r²SCAN+U run on MgInMoF6 [P-31c] finished: mean Mo spin moment together with the spin it induces in its surroundings = 3 μ_B
r²SCAN run on hexagonal F8 Rb3 Re1 [P6_3mc] finished: mean Re spin moment together with the spin it induces in its surroundings = 2 μ_B
r²SCAN run on YMgCrS4 [Imma] finished: mean Cr spin moment together with the spin it induces in its surroundings = 3 μ_B
r²SCAN run on Na2CrHf2S6 [C2/m] finished: mean Cr spin moment together with the spin it induces in its surroundings = 4 μ_B
r²SCAN+U run on monoclinic F6 In1 Ti1 V1 [C2/c] finished: mean Ti spin moment together with the spin it induces in its surroundings = 1 μ_B, mean V spin moment together with the spin it induces in its surroundings = 3 μ_B
r²SCAN run on tetragonal In1 Ti2 V1 [P4/mmm] finished: mean V spin moment together with the spin it induces in its surroundings = 1.14 μ_B
r²SCAN run on BaCoZnGa2 [P4/mmm] finished: mean Co spin moment together with the spin it induces in its surroundings = 0.88 μ_B
r²SCAN run on YbNi2 [Fd-3m] finished: mean Ni spin moment together with the spin it induces in its surroundings = 0.31 μ_B